{"compound": "MnGaIrO6", "space_group": "C2/c, #15", "method": "r2SCAN+U", "phonon free energy Fph(50 K) [meV per atom]": 72, "phonon free energy Fph(100 K) [meV per atom]": 71, "phonon free energy Fph(200 K) [meV per atom]": 63, "phonon free energy Fph(298 K) [meV per atom]": 49, "phonon free energy Fph(600 K) [meV per atom]": -28, "phonon free energy Fph(1000 K) [meV per atom]": -186}
{"compound": "BaMnIrO6", "space_group": "P312, #149", "method": "r2SCAN+U", "phonon free energy Fph(50 K) [meV per atom]": 68, "phonon free energy Fph(100 K) [meV per atom]": 66, "phonon free energy Fph(200 K) [meV per atom]": 55, "phonon free energy Fph(298 K) [meV per atom]": 38, "phonon free energy Fph(600 K) [meV per atom]": -51, "phonon free energy Fph(1000 K) [meV per atom]": -224}